formula  space group  theory  result
Fe1 Ni3 Pt12  No. 123  DFT-r2SCAN  bare plasma frequency ω_pl 5.29 eV; rms band velocity at the Fermi level 3.52 ×10⁵ m/s; interconnect figure of merit ρλ 7.64 ×10⁻¹⁶ Ω m²; smallest principal plasma frequency 4.91 eV; largest principal value of ω_p 5.47 eV; figure of merit ρλ along the optimal transport axis 7.01 ×10⁻¹⁶ Ω m²
Fe5 Sn1  No. 12  DFT-r2SCAN  worst-axis resistivity scaling figure of merit ρ_0 × λ 13.1 ×10⁻¹⁶ Ω m²; transport spin polarization P_t 61 %